SnZr₂Pb₃O₉ (P4/mmm, No. 123), at 3 GPa; HSE06@PBE; theoretical smallest direct gap 3.560 eV
Pb₂SrSi₂ (P3̄m1, No. 164); PBEsol (remark: doubtful); Drude plasma energy (along c) 1.731 eV; resistivity times mean free path, ρλ (along c) 83.16 10⁻¹⁶ Ω m²